Computed values

InGaZnO$_{4}$ (amorphous, quench rate = 270 K/ps), 96 O atoms, quenched structure 4, no defects by r²SCAN (remark: not checked against measurements; a learned potential made the glass) -> average initial-state O 1s binding energy shift of the 5 atoms bonded to 1 In and 3 Ga, relative to the average over all O atoms 0.25 eV, mean O 1s core-level binding-energy shift for the 7 sites with 1 In, 1 Ga and 1 Zn nearest neighbors (initial state, relative to the mean of all O sites) -0.27 eV, mean O 1s core-level binding-energy shift for the 7 sites with 1 In, 1 Ga and 2 Zn nearest neighbors (initial state, relative to the mean of all O sites) 0.12 eV, average initial-state O 1s binding energy shift of the 5 atoms bonded to 1 In and 3 Zn, relative to the average over all O atoms -0.14 eV